Simulation summary

Compound & Case & Method & r_min(Pt–S), charge state q = +4 [Å] & r_min(Pt–S), charge state q = +3 [Å] & r_min(Pt–S), charge state q = 0 [Å] \\
\hline
CdI2-type HfS2 & Pt interstitial & r²SCAN+rVV10 & 2.43 & 2.43 & 2.35 \\